{"formula": "Au8Al", "sg": "I4/mmm", "xc": "r²SCAN", "imaginary part of the dielectric constant due to interband transitions at 3 eV": 7.6, "imaginary part of the dielectric constant due to interband transitions at 5 eV": 4.7}
{"formula": "Mg2Pt5Au", "sg": "Pbam", "xc": "r²SCAN", "imaginary part of the dielectric constant due to interband transitions at 3 eV": 11, "imaginary part of the dielectric constant due to interband transitions at 5 eV": 5.7}
{"formula": "Sn5TeSe5", "sg": "C2/m", "xc": "r²SCAN+rVV10", "imaginary part of the dielectric constant due to interband transitions at 0.5 eV": 47, "imaginary part of the dielectric constant due to interband transitions at 0.75 eV": 19, "imaginary part of the dielectric constant due to interband transitions at 1 eV": 9.7, "imaginary part of the dielectric constant due to interband transitions at 1.25 eV": 5.4, "imaginary part of the dielectric constant due to interband transitions at 1.5 eV": 11, "imaginary part of the dielectric constant due to interband transitions at 2 eV": 26}
{"formula": "SrLaAu2", "sg": "P4/mmm", "xc": "r²SCAN", "imaginary part of the dielectric constant due to interband transitions at 3 eV": 3.5, "imaginary part of the dielectric constant due to interband transitions at 5 eV": 6.8}
{"formula": "Sr2Zn3GaGe4", "sg": "P-4m2", "xc": "r²SCAN", "imaginary part of the dielectric constant due to interband transitions at 0.5 eV": 27, "imaginary part of the dielectric constant due to interband transitions at 0.75 eV": 14, "imaginary part of the dielectric constant due to interband transitions at 1 eV": 11, "imaginary part of the dielectric constant due to interband transitions at 1.25 eV": 12, "imaginary part of the dielectric constant due to interband transitions at 1.5 eV": 14, "imaginary part of the dielectric constant due to interband transitions at 2 eV": 23}
{"formula": "Y6Ag16Al7", "sg": "Fm-3m", "xc": "r²SCAN", "imaginary part of the dielectric constant due to interband transitions at 3 eV": 7.4, "imaginary part of the dielectric constant due to interband transitions at 5 eV": 6.2}
{"formula": "Hf3NiBe2Al3", "sg": "P-62m", "xc": "r²SCAN", "imaginary part of the dielectric constant due to interband transitions at 0.5 eV": 27, "imaginary part of the dielectric constant due to interband transitions at 0.75 eV": 22, "imaginary part of the dielectric constant due to interband transitions at 1 eV": 20, "imaginary part of the dielectric constant due to interband transitions at 1.25 eV": 29, "imaginary part of the dielectric constant due to interband transitions at 1.5 eV": 30, "imaginary part of the dielectric constant due to interband transitions at 2 eV": 27}
{"formula": "Mg2Ag3Zn2", "sg": "C2/m", "xc": "r²SCAN", "imaginary part of the dielectric constant due to interband transitions at 0.5 eV": 93, "imaginary part of the dielectric constant due to interband transitions at 0.75 eV": 36, "imaginary part of the dielectric constant due to interband transitions at 1 eV": 20, "imaginary part of the dielectric constant due to interband transitions at 1.25 eV": 15, "imaginary part of the dielectric constant due to interband transitions at 1.5 eV": 13, "imaginary part of the dielectric constant due to interband transitions at 2 eV": 17}
{"formula": "RaTeSe2", "sg": "Pm", "xc": "r²SCAN+rVV10", "imaginary part of the dielectric constant due to interband transitions at 3 eV": 5.2, "imaginary part of the dielectric constant due to interband transitions at 5 eV": 4.4}
{"formula": "Y5Zn4In", "sg": "P4/mmm", "xc": "r²SCAN", "imaginary part of the dielectric constant due to interband transitions at 0.5 eV": 27, "imaginary part of the dielectric constant due to interband transitions at 0.75 eV": 10, "imaginary part of the dielectric constant due to interband transitions at 1 eV": 15, "imaginary part of the dielectric constant due to interband transitions at 1.25 eV": 22, "imaginary part of the dielectric constant due to interband transitions at 1.5 eV": 23, "imaginary part of the dielectric constant due to interband transitions at 2 eV": 20}
{"formula": "Pd6CuAg", "sg": "P4/mmm", "xc": "r²SCAN", "imaginary part of the dielectric constant due to interband transitions at 0.5 eV": 64, "imaginary part of the dielectric constant due to interband transitions at 0.75 eV": 35, "imaginary part of the dielectric constant due to interband transitions at 1 eV": 34, "imaginary part of the dielectric constant due to interband transitions at 1.25 eV": 26, "imaginary part of the dielectric constant due to interband transitions at 1.5 eV": 22, "imaginary part of the dielectric constant due to interband transitions at 2 eV": 17}
{"formula": "Ba2Pd6BiAs", "sg": "R-3m", "xc": "r²SCAN", "imaginary part of the dielectric constant due to interband transitions at 3 eV": 7.9, "imaginary part of the dielectric constant due to interband transitions at 5 eV": 5.2}
{"formula": "Sc2PtGa3", "sg": "P3m1", "xc": "r²SCAN", "imaginary part of the dielectric constant due to interband transitions at 0.5 eV": 31, "imaginary part of the dielectric constant due to interband transitions at 0.75 eV": 25, "imaginary part of the dielectric constant due to interband transitions at 1 eV": 19, "imaginary part of the dielectric constant due to interband transitions at 1.25 eV": 23, "imaginary part of the dielectric constant due to interband transitions at 1.5 eV": 22, "imaginary part of the dielectric constant due to interband transitions at 2 eV": 23}
{"formula": "Ba2Pt3AuZn4", "sg": "P-4m2", "xc": "r²SCAN", "imaginary part of the dielectric constant due to interband transitions at 0.5 eV": 58, "imaginary part of the dielectric constant due to interband transitions at 0.75 eV": 48, "imaginary part of the dielectric constant due to interband transitions at 1 eV": 37, "imaginary part of the dielectric constant due to interband transitions at 1.25 eV": 29, "imaginary part of the dielectric constant due to interband transitions at 1.5 eV": 26, "imaginary part of the dielectric constant due to interband transitions at 2 eV": 13}
{"formula": "Cu3Te2", "sg": "P-42_1m", "xc": "r²SCAN", "imaginary part of the dielectric constant due to interband transitions at 0.5 eV": 15, "imaginary part of the dielectric constant due to interband transitions at 0.75 eV": 18, "imaginary part of the dielectric constant due to interband transitions at 1 eV": 18, "imaginary part of the dielectric constant due to interband transitions at 1.25 eV": 13, "imaginary part of the dielectric constant due to interband transitions at 1.5 eV": 7.2, "imaginary part of the dielectric constant due to interband transitions at 2 eV": 3.9}
{"formula": "YRhSi3", "sg": "Cmmm", "xc": "r²SCAN", "imaginary part of the dielectric constant due to interband transitions at 0.5 eV": 51, "imaginary part of the dielectric constant due to interband transitions at 0.75 eV": 34, "imaginary part of the dielectric constant due to interband transitions at 1 eV": 23, "imaginary part of the dielectric constant due to interband transitions at 1.25 eV": 16, "imaginary part of the dielectric constant due to interband transitions at 1.5 eV": 15, "imaginary part of the dielectric constant due to interband transitions at 2 eV": 12}
{"formula": "La2Zn7Al", "sg": "P-4m2", "xc": "r²SCAN", "imaginary part of the dielectric constant due to interband transitions at 3 eV": 10, "imaginary part of the dielectric constant due to interband transitions at 5 eV": 8.8}
{"formula": "CaLa3Rh2Si6", "sg": "P6/mmm", "xc": "r²SCAN", "imaginary part of the dielectric constant due to interband transitions at 0.5 eV": 46, "imaginary part of the dielectric constant due to interband transitions at 0.75 eV": 21, "imaginary part of the dielectric constant due to interband transitions at 1 eV": 19, "imaginary part of the dielectric constant due to interband transitions at 1.25 eV": 18, "imaginary part of the dielectric constant due to interband transitions at 1.5 eV": 15, "imaginary part of the dielectric constant due to interband transitions at 2 eV": 14}
{"formula": "Ta5CrMn4", "sg": "P4/mmm", "xc": "r²SCAN", "imaginary part of the dielectric constant due to interband transitions at 3 eV": 29, "imaginary part of the dielectric constant due to interband transitions at 5 eV": 15}
{"formula": "Ca4MgZn2", "sg": "R-3m", "xc": "r²SCAN", "imaginary part of the dielectric constant due to interband transitions at 0.5 eV": 128, "imaginary part of the dielectric constant due to interband transitions at 0.75 eV": 46, "imaginary part of the dielectric constant due to interband transitions at 1 eV": 25, "imaginary part of the dielectric constant due to interband transitions at 1.25 eV": 17, "imaginary part of the dielectric constant due to interband transitions at 1.5 eV": 10, "imaginary part of the dielectric constant due to interband transitions at 2 eV": 6.1}
{"formula": "Nb2MnSi3", "sg": "P6_3/mmc", "xc": "r²SCAN", "imaginary part of the dielectric constant due to interband transitions at 3 eV": 24, "imaginary part of the dielectric constant due to interband transitions at 5 eV": 13}
{"formula": "Ag3Zn7Al2", "sg": "P2/m", "xc": "r²SCAN", "imaginary part of the dielectric constant due to interband transitions at 0.5 eV": 112, "imaginary part of the dielectric constant due to interband transitions at 0.75 eV": 81, "imaginary part of the dielectric constant due to interband transitions at 1 eV": 76, "imaginary part of the dielectric constant due to interband transitions at 1.25 eV": 62, "imaginary part of the dielectric constant due to interband transitions at 1.5 eV": 48, "imaginary part of the dielectric constant due to interband transitions at 2 eV": 28}
{"formula": "Ta3NbGa2B2", "sg": "P3m1", "xc": "r²SCAN", "imaginary part of the dielectric constant due to interband transitions at 3 eV": 18, "imaginary part of the dielectric constant due to interband transitions at 5 eV": 12}
{"formula": "BaGaF6", "sg": "R-3m", "xc": "r²SCAN", "imaginary part of the dielectric constant due to interband transitions at 0.5 eV": 6.0, "imaginary part of the dielectric constant due to interband transitions at 0.75 eV": 3.3, "imaginary part of the dielectric constant due to interband transitions at 1 eV": 2.2, "imaginary part of the dielectric constant due to interband transitions at 1.25 eV": 0.81, "imaginary part of the dielectric constant due to interband transitions at 1.5 eV": 0.24, "imaginary part of the dielectric constant due to interband transitions at 2 eV": 0.03}